Measurements on bulk CuBiS2 (Pnma) find a band gap of 1.65 eV (approximate value). According to GGA-PBEsol, a (100) slab of emplectite (CuBiS2) (slab thickness = 9.2 Å) has a theoretical Eg (direct) of 0.430 eV.
At the r²SCAN+D3(BJ) level, a (11-20) slab of AlGa2As3 [P3m1, No. 156] (slab thickness = 10.0 Å) shows a theoretical Eg (direct) of 1.487 eV.
According to HSE, Cu2SnS3 [Cc, No. 9] has a theoretical Eg (direct) of 0.584 eV.
Measurements on Al0.5In0.5N (alloy, wurtzite, P63mc) find an optical gap of 2.56 eV (film, sputtered on sapphire, degenerate n-type 10^20-10^21 cm-3, Burstein-Moss shifted). At the HSE level, a (110) slab of InAlN2 [I-42d, No. 122] (slab thickness = 5.0 Å) shows a theoretical Eg (direct) of 1.880 eV.
At the PBE0@PBE level, a free-standing 2D crystal of Sn5ZnO6 [Pmm2, No. 25] (2 monolayers) shows a theoretical Eg (direct) of 2.819 eV.
According to PBEsol+D3, a (001) slab of CdSe2O5 [C2/c, No. 15] (slab thickness = 13.1 Å) has a theoretical Eg (direct) of 3.110 eV.
According to LAK, a (010) slab of marcasite-type OsP2 (slab thickness = 5.9 Å) has a theoretical Eg (direct) of 0.779 eV.
According to HSE06@PBE, InGaSe2 [Pm] has a theoretical Eg (direct) of 1.125 eV.